With r2SCAN+rVV10 on r2SCAN geometries, we obtain for an extra Ir atom in organosilicate glass (SiCOH) with one methyl group to three Si (charge -1, Fermi level at mid-gap, mean over cells' lowest sites) (remark: not checked against measurements; the glass is a bond-switching model) an E_sol (ref. bulk Ir) of 4.93 eV and an incorporation energy relative to an isolated Ir atom of -2.65 eV.
With optB86b-vdW on r2SCAN geometries, we obtain for cadmium replacing silicon in nickel disilicide (Fm-3m, cubic) (rich limits set by the pure elements or spontaneous vacancies, ignoring other compounds) (remark: not checked against measurements) a Cd impurity formation energy in the Ni-rich limit, referenced to bulk Cd of 0.17 eV and a Cd impurity formation energy in the Si-rich limit, referenced to bulk Cd of 0.66 eV.